At the PBEsol level, triclinic Al4GaIn2O12Sc in P1, triclinic (remark: doubtful: two programs disagree under PBEsol) shows a hole conductivity effective mass (directional harmonic mean) of 4.620 m0. According to revPBE, Al2PAs in R3m has a hole conductivity effective mass (directional harmonic mean) of 0.291 m0. According to GLLB-SC, Ge2Sb4SeTe7 in Cm has a hole conductivity effective mass (directional harmonic mean) of 0.300 m0. According to PBEsol+D3(BJ), a two-dimensional crystal of monoclinic ordered SnS0.5Se1.5 in P2_1/m, monoclinic (1 layer) has a hole conductivity effective mass (directional harmonic mean) of 0.382 m0. At the PBE level, rhombohedral AlLa2O6Sc in R-3, rhombohedral (remark: doubtful) shows a hole conductivity effective mass (directional harmonic mean) of 1.028 m0. According to TASK, tetragonal GeP4SiZn2 in I-4, tetragonal has a hole conductivity effective mass (directional harmonic mean) of 0.322 m0. At the PBEsol level, monoclinic Mn2NbO7V in Cm, monoclinic shows a hole conductivity effective mass (directional harmonic mean) of 1.206 m0, an arithmetic mean of the Voigt and Reuss shear moduli of 32.78 GPa, a VRH-averaged elastic modulus E of 89.29 GPa, a largest normal-mode wavenumber at the simulation cell's Brillouin-zone center of 846.5 cm⁻¹, a maximum local spin moment of 3.792 μB and a ΔH_mix relative to Mn2V2O7 (C2/m) and Mn2Nb2O7 (C2/m) of 0.890 meV/atom. At the PBE level, rhombohedral ordered Mg0.8Cd0.2S in R3m, rhombohedral shows a hole conductivity effective mass (directional harmonic mean) of 0.639 m0, an arithmetic mean of the Voigt and Reuss shear moduli of 19.27 GPa, a VRH-averaged elastic modulus E of 51.79 GPa, an elastic tensor component C11 of 87.46 GPa and an elastic tensor component C12 of 42.22 GPa. At the PBE+U level, a two-dimensional crystal of CdCl4Mn (remark: doubtful) shows a hole conductivity effective mass (directional harmonic mean) of 1.150 m0. At the r2SCAN level, Pb2GeSi9C12 in P3m1 shows a hole conductivity effective mass (directional harmonic mean) of 0.638 m0. According to r2SCAN, monoclinic ordered Ge0.5Si0.5O2 in C2, monoclinic (remark: doubtful) has a hole conductivity effective mass (directional harmonic mean) of 2.994 m0. According to PBE, rhombohedral Bi2GaInO6 in R3, rhombohedral has a hole conductivity effective mass (directional harmonic mean) of 1.347 m0, a largest normal-mode wavenumber at the simulation cell's Brillouin-zone center of 536.5 cm⁻¹, a ΔH_mix relative to BiInO3 (R32) and BiGaO3 (R32) of -2.925 meV/atom, an arithmetic mean of the Voigt and Reuss shear moduli of 47.14 GPa and a VRH-averaged elastic modulus E of 126.1 GPa. At the PBEsol level, tetragonal Ca2O6TiZr in I4/m, tetragonal (remark: doubtful) shows a hole conductivity effective mass (directional harmonic mean) of 0.733 m0. According to PBEsol, monoclinic Nb2O8ScY in P2, monoclinic has a hole conductivity effective mass (directional harmonic mean) of 1.881 m0. According to vdW-DF-C09, monoclinic Al5As5GaP in Pm, monoclinic has a hole conductivity effective mass (directional harmonic mean) of 0.220 m0. At the r2SCAN level, monoclinic MoS3SeW in Cm, monoclinic shows a hole conductivity effective mass (directional harmonic mean) of 0.686 m0.